Nb2PtS5 (C2/m, no. 12) by r2SCAN → volume 19.1 Å³/atom
Cs2SnP4O13 (P-1, no. 2) by r2SCAN → electrons per atom (filled shells, Cs 5p) 6.0, band centre from the valence band top (filled shells, Cs 5p) -5.27 eV, electrons per atom (filled shells, Sn 5s) 0.6, band centre from the valence band top (filled shells, Sn 5s) -8.26 eV, electrons per atom (filled shells, Sn 5p) 0.9, band centre from the valence band top (filled shells, Sn 5p) -5.78 eV